| crystal | symmetry | method | remark | B<sub>0</sub> [GPa] | lab value |
|---|---|---|---|---|---|
| LiSbS | P2<sub>1</sub>/m, monoclinic | DFT-LDA | - | 35 | - |
| Ti<sub>5</sub>Pt<sub>4</sub>NiGe<sub>5</sub> | R3m, rhombohedral | PET-OMat-S (machine-learned potential) | - | 151 | - |
| Ag3TeSe4 | C2/m | PET-OMAD-S (machine-learned potential) | - | 59 | - |
| Ca<sub>2</sub>PbO<sub>3</sub> | P-3m1, trigonal | DFT-LDA | - | 123 | - |
| Pt<sub>3</sub>Co<sub>2</sub> | Cmmm, orthorhombic | DFT (r2SCAN) | - | 239 | - |
| Ga5AlN3As3 | Cm | PET-MAD-S 1.6 (machine-learned potential) | - | 107 | - |
| B2 Ce1 Cu3 | P6/mmm, #191 | PET-OMat-S (machine-learned potential) | - | 143 | - |
| CoPt2Zn | P4mm | MACE-MPA-0 (machine-learned potential) | - | 190 | - |
| SrNiBr6 | R-3 | DFT (r2SCAN) | - | 26 | - |
| CO<sub>2</sub> | Pa-3, cubic | r2SCAN+rVV10 | - | 14 | bulk modulus 6 GPa (I, high-pressure phase, zero-pressure value) |
| TlUF6 | R-3 | hybrid DFT (HSE06) | doubtful | 9 | - |
| Pb3MgS4 | P4/mmm | PET-MAD-S 1.6 (machine-learned potential) | - | 57 | - |
| LaPb<sub>2</sub> | Cmmm, orthorhombic | SevenNet-l3i5 (machine-learned potential) | doubtful: it relaxed to a cell whose proportions differ from the given one's by over 8% | 48 | - |
| Cs2TlCl5 | I4mm | DFT (PBEsol) | - | 10 | - |
| Pt<sub>2</sub>PbGe<sub>2</sub> | P6<sub>3</sub>/mmc, hexagonal | DFT (PBEsol) | - | 120 | - |
| W<sub>3</sub>Ag<sub>2</sub>Ni | P4/mmm, tetragonal | hybrid DFT (HSE06) | - | 223 | - |